| Crystal | Functional | Energy from the start [eV] |
|---|---|---|
| Si: silicon with 1 As and 2 Ga added, and 1 Si removed, structure aebfbc | PBEsol | -0.38 |
| HfO2: polar orthorhombic HfO2 with 1 Al, 1 La and 1 O added, and 2 Hf removed, in charge state −2, structure 43d53b | r2SCAN meta-GGA | -1.25 |